Au6Cu7 (R-3m)
functional: DFT (r2SCAN)
density of states N(E) averaged over approximately E$_F$ ± 0.4 eV: 0.295 states/eV per atom